DFT results

Within harmonic transition-state theory on RPBE//rev-vdW-DF2, the reaction SiH3F* → SiH3* + F* on Mo(110) (remark: it probably has a faster way to split) is found to have a log10(k1/s⁻¹), forward step, T = 200 °C of -2.8, a log10(k1/s⁻¹), forward step, T = 300 °C of -0.1, a log10(k1/s⁻¹), forward step, T = 400 °C of 1.8, a common logarithm of the rate constant of the back reaction in s⁻¹ per site, at 300 °C and unit coverages of 2.0 and a log10 of the reaction probability per incident gas molecule at 300 °C of -0.4. Within harmonic transition-state theory on optB88-vdW//rev-vdW-DF2, the reaction CHCH2OH* + O* → CCH2OH* + OH* on Ru(0001) (remark: the same calculation in rev-vdW-DF2 missed its lab check on barriers) is found to have a 200 °C forward rate constant per site at unit coverages, log10(k/s⁻¹) of -1.9, a 300 °C forward rate constant per site at unit coverages, log10(k/s⁻¹) of 0.8, a 400 °C forward rate constant per site at unit coverages, log10(k/s⁻¹) of 2.8 and a common logarithm of the rate constant of the back reaction in s⁻¹ per site, at 300 °C and unit coverages of 2.7. the loss of one N atom from adsorbed NH₂N to the Cu(111) surface, leaving NH₂* and N* was studied in harmonic transition-state theory on optB88-vdW//rev-vdW-DF2 (remark: the same calculation in rev-vdW-DF2 missed its lab check on barriers), where its log10(k1/s⁻¹), forward step, T = 200 °C equals 0.1, its log10(k1/s⁻¹), forward step, T = 300 °C equals 2.3, its log10(k1/s⁻¹), forward step, T = 400 °C equals 3.8 and its common logarithm of the rate constant of the back reaction in s⁻¹ per site, at 300 °C and unit coverages equals 2.9. Within harmonic transition-state theory on rev-vdW-DF2, the loss of one H atom from adsorbed CH₃CH₂CHCH₂ to the Ir(211) surface, leaving CH₃CHCHCH₂* and H* (remark: this method missed its lab check on barriers) is found to have a log10(k1/s⁻¹), forward step, T = 200 °C of 11.7, a log10(k1/s⁻¹), forward step, T = 300 °C of 11.9, a log10(k1/s⁻¹), forward step, T = 400 °C of 12.0, a common logarithm of the rate constant of the back reaction in s⁻¹ per site, at 300 °C and unit coverages of 3.7 and a log10 of the reaction probability per incident gas molecule at 300 °C of 0.0. the reaction Al(CH3CH(CH2)CH3)(CH3)* → Al(CH3CH(CH2)CH3)* + CH3* on Al-terminated Al3Ti(110) was studied in harmonic transition-state theory on r2SCAN+rVV10//rev-vdW-DF2 (remark: the same calculation in rev-vdW-DF2 missed its lab check on barriers; no saddle, as the path falls straight to the products), where its log10(k1/s⁻¹), forward step, T = 200 °C equals 11.8, its log10(k1/s⁻¹), forward step, T = 300 °C equals 11.9, its log10(k1/s⁻¹), forward step, T = 400 °C equals 11.9 and its common logarithm of the rate constant of the back reaction in s⁻¹ per site, at 300 °C and unit coverages equals 11.7. Within harmonic transition-state theory on RPBE//rev-vdW-DF2, RhO(Me-amd)* decomposition to RhO* and Me-amd* on Rh(111) (Me-amd: N,N'-dimethylacetamidinate) is found to have a log10(k1/s⁻¹), forward step, T = 200 °C of 10.1, a log10(k1/s⁻¹), forward step, T = 300 °C of 10.8, a log10(k1/s⁻¹), forward step, T = 400 °C of 11.3 and a common logarithm of the rate constant of the back reaction in s⁻¹ per site, at 300 °C and unit coverages of 10.3. the reaction SiCl2I* → SiClI* + Cl* on Si-terminated MnP-type RhSi(011) (axes b < a < c) was studied in harmonic transition-state theory on optB88-vdW//rev-vdW-DF2 (remark: the same calculation in rev-vdW-DF2 missed its lab check on barriers; the saddle has no imaginary mode on a rigid slab), where its log10(k1/s⁻¹), forward step, T = 200 °C equals 11.9, its log10(k1/s⁻¹), forward step, T = 300 °C equals 12.0, its log10(k1/s⁻¹), forward step, T = 400 °C equals 12.1 and its common logarithm of the rate constant of the back reaction in s⁻¹ per site, at 300 °C and unit coverages equals 6.4. the reaction TiCl2* + H* → TiCl* + HCl* on Si/Ti-terminated C54-TiSi2(131) (axes a < b < c) was studied in harmonic transition-state theory on rev-vdW-DF2 (remark: this method missed its lab check on barriers; freeing the products takes more than this barrier; the saddle is mainly another motion than the bond's breaking; a reactant or product has no intact minimum), where its 200 °C forward rate constant per site at unit coverages, log10(k/s⁻¹) equals -17.2, its 300 °C forward rate constant per site at unit coverages, log10(k/s⁻¹) equals -11.8 and its 400 °C forward rate constant per site at unit coverages, log10(k/s⁻¹) equals -7.9. RuO₃(OH)_ads → RuO₄_ads + H_ads on aluminum-terminated RuAl(100) was studied in harmonic transition-state theory on r2SCAN+rVV10//rev-vdW-DF2 (remark: the same calculation in rev-vdW-DF2 missed its lab check on barriers), where its log10(k1/s⁻¹), forward step, T = 200 °C equals -3.4, its log10(k1/s⁻¹), forward step, T = 300 °C equals -0.6 and its log10(k1/s⁻¹), forward step, T = 400 °C equals 1.4. PF₃_ads → PF₂_ads + F_ads on silicon-terminated NiSi₂(111) was studied in harmonic transition-state theory on optB88-vdW//rev-vdW-DF2 (remark: the same calculation in rev-vdW-DF2 missed its lab check on barriers), where its log10(k1/s⁻¹), forward step, T = 200 °C equals 4.4, its log10(k1/s⁻¹), forward step, T = 300 °C equals 5.8, its log10(k1/s⁻¹), forward step, T = 400 °C equals 6.8, its common logarithm of the rate constant of the back reaction in s⁻¹ per site, at 300 °C and unit coverages equals -2.7 and its log10 of the reaction probability per incident gas molecule at 300 °C equals -6.9. the reaction Mo(NH3)F* → Mo(NH3)* + F* on Mo/N-terminated β-Mo2N(001) was studied in harmonic transition-state theory on rev-vdW-DF2 (remark: this method missed its lab check on barriers), where its log10(k1/s⁻¹), forward step, T = 200 °C equals 6.9, its log10(k1/s⁻¹), forward step, T = 300 °C equals 7.8 and its log10(k1/s⁻¹), forward step, T = 400 °C equals 8.5. Within harmonic transition-state theory on RPBE//rev-vdW-DF2, Mo(PF₃)₂(ads) → Mo(PF₃)(ads) + PF₃(ads) on hexagonal MoSi₂(101̄1) (Si termination) (remark: only an estimate, as no saddle converged) is found to have a log10(k1/s⁻¹), forward step, T = 200 °C of -0.8, a log10(k1/s⁻¹), forward step, T = 300 °C of 1.7, a log10(k1/s⁻¹), forward step, T = 400 °C of 3.5 and a common logarithm of the rate constant of the back reaction in s⁻¹ per site, at 300 °C and unit coverages of 6.3. Within harmonic transition-state theory on RPBE//rev-vdW-DF2, the reaction SiH(CH3)2* → SiHCH3* + CH3* on W(110) is found to have a log10(k1/s⁻¹), forward step, T = 200 °C of 9.7, a log10(k1/s⁻¹), forward step, T = 300 °C of 10.3, a log10(k1/s⁻¹), forward step, T = 400 °C of 10.7 and a common logarithm of the rate constant of the back reaction in s⁻¹ per site, at 300 °C and unit coverages of 3.3. Within harmonic transition-state theory on r2SCAN+rVV10//rev-vdW-DF2, the reaction Ni(CH2CHCH2)(Cp)* → Ni(Cp)* + CH2CHCH2* on Al/Ni-terminated NiAl(110) (remark: the same calculation in rev-vdW-DF2 missed its lab check on barriers; DFT didn't follow the whole path) is found to have a log10(k1/s⁻¹), forward step, T = 200 °C of 0.0, a log10(k1/s⁻¹), forward step, T = 300 °C of 2.1, a log10(k1/s⁻¹), forward step, T = 400 °C of 3.5, a common logarithm of the rate constant of the back reaction in s⁻¹ per site, at 300 °C and unit coverages of -10.3 and a log10 of the reaction probability per incident gas molecule at 300 °C of -9.1. the reaction CH3NH* → CH2NH* + H* on Si-terminated IrSi(011) (axes b < a < c) was studied in harmonic transition-state theory on r2SCAN+rVV10//rev-vdW-DF2 (remark: the same calculation in rev-vdW-DF2 missed its lab check on barriers), where its log10(k1/s⁻¹), forward step, T = 200 °C equals 4.5, its log10(k1/s⁻¹), forward step, T = 300 °C equals 5.7, its log10(k1/s⁻¹), forward step, T = 400 °C equals 6.7 and its common logarithm of the rate constant of the back reaction in s⁻¹ per site, at 300 °C and unit coverages equals 9.1.